tetragonal Co2BaAs2(1 0 1) slab (No. 139), 7.3 Å film
functional: DFT (PBE)
remark: doubtful
net spin moment: 0.00 Bohr magnetons per atom

rhombohedral CrAgSeTe(11-20) slab (No. 160), 6.5 Å film
functional: DFT (PBEsol)
net spin moment: 0.75 Bohr magnetons per atom

hexagonal CoTiGe (No. 189)
functional: r2SCAN meta-GGA
net spin moment: 0.21 Bohr magnetons per atom

monoclinic MnTaGe4(1 0 0) slab (No. 12), 8.2 Å film
functional: DFT (PBEsol)
net spin moment: 0.30 Bohr magnetons per atom

rhombohedral AlCo(10-10) slab (No. 166), 5.5 Å film
functional: DFT (PBE)
net spin moment: 0.45 Bohr magnetons per atom

rhombohedral TiKPBr(11-20) slab (No. 160), 7.5 Å film
functional: DFT-LDA
remark: doubtful: the cells may differ in a second way, such as a distortion that only some of them made, so their differences needn't come from the stated change
net spin moment: 0.00 Bohr magnetons per atom

CoPdNi (P3m1), (11-20) surface, 3.9 Å film
functional: r2SCAN meta-GGA
net spin moment: 1.10 Bohr magnetons per atom

VO2, (100)-oriented film, about 9 Å thick, with Se for the outermost O
functional: DFT (PBE)
net spin moment: 0.36 Bohr magnetons per atom

cubic CoTi(1 1 0) slab (No. 221), 10.4 Å film
functional: DFT-LDA
remark: doubtful
net spin moment: 0.00 Bohr magnetons per atom

rhombohedral CrAl3Cd2S8 (No. 166)
functional: WC
net spin moment: 0.21 Bohr magnetons per atom

Cr2I2ClBr3, sheet
functional: DFT (PBE)
net spin moment: 0.75 Bohr magnetons per atom

orthorhombic GaCoAgO3(1 0 0) slab (No. 31), 6.0 Å film
functional: DFT (PBE)
net spin moment: 0.52 Bohr magnetons per atom